Calculated properties

Compound  Symmetry  Functional  Calculated minimum direct energy gap [eV]
Co3CrI8  C2/m  r2SCAN+U+rVV10  0.81